[PBEsol ΔSCF on r2SCAN+rVV10 geometries] fluorinated wurtzite ZnO(10-10) (F coverage 11.9 nm⁻²), surface Zn atom (bonded to 2 F and 2 O, and to Cl of the adsorbate; 1.3 Å below the adsorbate-free surface's top heavy atom) beside reacted TiCl4 (split into Cl3Ti (on F, O and Zn) and Cl (on Zn)), coverage 0.75 per nm² (remark: its lab check passed, but had no case like this; the surface is metastable, as it has a lower form; other products may be lower): core-level Zn 2p3/2 binding-energy shift (relative to the substrate's own line) = 0.58 eV